Simulation summary

1. MnW2O7 (space group R-3): DFT-r2SCAN density ρ 4.49 g cm⁻³, cohesive energy per atom 6.11 eV/atom